First-principles data

With ωB97M-V/SMD//B3LYP-D4, we obtain for the second intermediate in the aqueous cleavage of the Ga-O bond of Ga(OH)2(H2O)-OIn(OH)2(H2O) (a cluster model of an oxide of In, Ga, Zn or Sn, such as IGZO or ITO) by oxalic acid (3 further explicit waters, etchant at 1 mol/L, a path on which the metal first binds the new group; at this point: with the bond whole and a new group other than water on the metal) a Wiberg index of the scissile Ga–O bond to the leaving group of 0.28, a net atomic charge of the gallium centre from intrinsic atomic orbitals of 1.35 e and a charge of the departing O atom in the intrinsic atomic orbital basis of -0.66 e.

Calculations on the first transition state encountered when HF and H$_{3}$O⁺ jointly cleave the Ga-O bond of Ga(OH)F(H$_{2}$O)-OGa(OH)$_{2}$(H$_{2}$O) (a cluster representing Ga$_{2}$O$_{3}$) in aqueous solution (3 further explicit waters, etchant at 1 mol/L, its parts already together, a path on which the metal first binds the new group; at this point: Ga-F forms) with ωB97M-V/SMD//B3LYP-D4 yield a Wiberg index of the scissile Ga–O bond to the leaving group of 0.47, a net atomic charge of the gallium centre from intrinsic atomic orbitals of 1.41 e, a charge of the departing O atom in the intrinsic atomic orbital basis of -0.81 e and a forming-bond Ga–F Wiberg index of 0.09.

Calculations on the first transition state in the aqueous cleavage of the Ga-O bond of Ga(OH)2(H2O)-OSi(OH)3 (a cluster model of a silicate of Ga) by HCl (3 further explicit waters, etchant at 1 mol/L, its parts already together, a path on which the metal first binds the new group; at this point: Ga-Cl forms) with ωB97M-V/SMD//B3LYP-D4 yield a Wiberg index of the scissile Ga–O bond to the leaving group of 0.64, a net atomic charge of the gallium centre from intrinsic atomic orbitals of 1.32 e, a charge of the departing O atom in the intrinsic atomic orbital basis of -1.01 e and a forming-bond Ga–Cl Wiberg index of 0.25.

With ωB97M-V/SMD//B3LYP-D4, we obtain for the second transition state in the aqueous cleavage of the Ga-O bond of Ga(OH)2(H2O)-OIn(OH)2(H2O) (a cluster model of an oxide of In, Ga, Zn or Sn, such as IGZO or ITO) by HF (3 further explicit waters, etchant at 1 mol/L, a path on which the metal first binds the new group; at this point: Ga-O breaks) a Wiberg index of the scissile Ga–O bond to the leaving group of 0.08, a net atomic charge of the gallium centre from intrinsic atomic orbitals of 1.38 e and a charge of the departing O atom in the intrinsic atomic orbital basis of -0.94 e.

Calculations on the transition state in the aqueous cleavage of the Ga-O bond of GaF2(H2O)-OGa(OH)2(H2O) (a cluster model of Ga2O3) by OH⁻ (3 further explicit waters, etchant at 1 mol/L, hydrolysis; at this point: Ga-O breaks) with ωB97M-V/SMD//B3LYP-D4 yield a Wiberg index of the scissile Ga–O bond to the leaving group of 0.11, a net atomic charge of the gallium centre from intrinsic atomic orbitals of 1.40 e and a charge of the departing O atom in the intrinsic atomic orbital basis of -0.84 e.

With ωB97M-V/SMD//B3LYP-D4, we obtain for the first transition state in the aqueous cleavage of the Ga-O bond of Ga(OH)2(H2O)-OZn(OH)(H2O)2 (a cluster model of an oxide of In, Ga, Zn or Sn, such as IGZO or ITO) by F⁻ (3 further explicit waters, etchant at 1 mol/L, a path on which the metal first binds the new group; at this point: Ga-F forms) a Wiberg index of the scissile Ga–O bond to the leaving group of 0.55, a net atomic charge of the gallium centre from intrinsic atomic orbitals of 1.30 e, a charge of the departing O atom in the intrinsic atomic orbital basis of -0.98 e and a forming-bond Ga–F Wiberg index of 0.14.

With ωB97M-V/SMD//B3LYP-D4, we obtain for the first transition state in the aqueous cleavage of the Ga-O bond of [Ga(OH)3-OSi(OH)3]⁻ (a cluster model of a silicate of Ga) by H2O2 (keeping its O-O bond) (3 further explicit waters, etchant at 1 mol/L, a path on which the metal first binds the new group; at this point: Ga-O forms and H transfer) a Wiberg index of the scissile Ga–O bond to the leaving group of 0.64, a net atomic charge of the gallium centre from intrinsic atomic orbitals of 1.36 e, a charge of the departing O atom in the intrinsic atomic orbital basis of -1.01 e and a forming-bond Ga–O Wiberg index of 0.07.

Calculations on the first transition state in the aqueous cleavage of the Ga-O bond of Ga(OH)2(H2O)-OZn(OH)(H2O)2 (a cluster model of an oxide of In, Ga, Zn or Sn, such as IGZO or ITO) by HF with H3O⁺ (3 further explicit waters, etchant at 1 mol/L, its parts already together, a path on which the metal first binds the new group; at this point: Ga-F forms) with ωB97M-V/SMD//B3LYP-D4 yield a Wiberg index of the scissile Ga–O bond to the leaving group of 0.55, a net atomic charge of the gallium centre from intrinsic atomic orbitals of 1.38 e, a charge of the departing O atom in the intrinsic atomic orbital basis of -0.92 e and a forming-bond Ga–F Wiberg index of 0.07.